Computed values

Task: estimate the HSE06-D3(BJ)//r2SCAN+rVV10 with a ωB97M-V cluster correction result for the etch step (*N)Si(OH)3 + H2O(g) → *NH + Si(OH)4(g) (H2O breaking the last Si-N back bond; once the site has reacted with 2 H2O) on NH$_{2}$/NH-terminated a-Si$_{3}$N$_{4}$ (4.3 NH$_{2}$ nm⁻², 4.3 NH nm⁻²) (at the Si atom initially coordinated to three O at 1.62, 1.64 and 1.64 Å and one N at 1.75 Å, breaking the 1.75 Å bond, 1.16 nm² supercell) (remark: not checked against measurements; one patch of a glass that a learned potential made; one site of one small amorphous model; the surface is metastable, as it has a lower form).
Answer: adsorption energy ΔE$_{ads}$ of the unreacted species (more negative = more strongly bound) -0.47 eV

Task: estimate the r²SCAN result for an O atom (bonded to 2 In, 1 Ga and 1 Zn at 1.94 to 2.25 Å) in amorphous In-Ga-Zn-O (In:Ga:Zn = 1:3:2) (defect-free, melt-quenched sample 1) (remark: such values missed their lab check; a learned potential made the glass).
Answer: C_Q (e²qQ/h) of ¹⁷O 2.39 MHz and η (EFG) 0.72

Q: What does rev-vdW-DF2 give for the band of the umbrella of SiH3 bonded to Ge (one mode per cell) at the reacting site after the step SiH3CH3(g) → SiH3* + CH3* (at the two atoms of one dimer (bare Ge and bare Ge)) on H/Si(001)-(2×1) (fully covered apart from the reacting sites) (slab model with a cell area of 2.4 nm²) (remark: the product may have lower forms)?
A: The harm. freq. is 825 cm-1.

Task: estimate the transition-state theory on r2SCAN+rVV10 result for one H2O molecule in vitreous Si$_{4}$O$_{5}$N$_{2}$ (diffusion bottleneck of a single cell, in an Si6N1O5 ring, centered 1.91 Å from the closest atom of the guest-free glass, closest contact d(H–O) = 1.88 Å) (remark: not checked against measurements; a learned potential made the glass; for the intact gas, which may also react with the glass; uncertain by an order of magnitude or more; a real film may be far more permeable).
Answer: log10 P at 200 °C for that cell (dilute-gas permeability P in mol/(m·s·Pa)) -23.5, log10 P at 400 °C for that cell (dilute-gas permeability P in mol/(m·s·Pa)) -21.1 and log10 P at 900 °C for that cell (dilute-gas permeability P in mol/(m·s·Pa)) -18.4

Task: estimate the vdW-DF2 result for atomic chlorine on the bare Au(111) surface (surface coverage 0.86 /nm²) (remark: the same calculation in r2SCAN+rVV10 missed its lab check; the real surface's reconstruction is left out).
Answer: adsorption energy (negative if bound) -2.38 eV and E$_{ads}$ (vs. ½ Cl$_{2}$) -1.24 eV

Q: What does r²SCAN give for a Zn atom (bonded to 4 O; 3.70 Å from the defect) at an O vacancy holding one H (charge -1; as H on metal; the missing O was bonded to 1 In, 1 Ga and 2 Zn; nearest metals In at 1.9 Å, Ga at 1.9 Å, Zn at 2.4 Å, Zn at 2.4 Å and Zn at 3.4 Å) in amorphous In-Ga-Zn-O (In:Ga:Zn = 2:1:3) (remark: such values missed their lab check; a learned potential made the glass; it may ionize in a larger cell; metals trap two of the electrons, and in HSE06 such forms are almost never as stable as charge +1)?
A: The ⁶⁷Zn quadrupolar coupling constant C_Q is -20.8 MHz and the η (EFG) is 0.71.

Task: estimate the detailed balance with unit sticking on optB88-vdW//rev-vdW-DF2 result for vtms adsorbed on Cu(111) (vtms: vinyltrimethylsilane, SiC5H12) (remark: the same calculation in rev-vdW-DF2 missed its lab check on binding energies).
Answer: log10 of the desorption rate constant in s⁻¹ at 200 °C 10.7, log10 of the desorption rate constant in s⁻¹ at 300 °C 11.8 and log10 of the desorption rate constant in s⁻¹ at 400 °C 12.6

Q: What does r2SCAN on r2SCAN+rVV10 geometries give for a surface O atom (bonded to 2 Si; 2.8 Å below the surface's top heavy atom; one of 5 alike) of amorphous Si2N2O with 1.7 NH2, 3.4 OH and 3.4 NH per nm² (remark: one small patch, and a learned potential made the glass; the surface is metastable, as it has a lower form)?
A: The atoms-in-molecules (AIM) charge on O in the ground state is -1.64 e, the q$_{Bader}$(O) with the core hole (hole charge included) is -0.93 e and the max–min spread in initial-state O 1s chemical shifts among like atoms is 0.37 eV.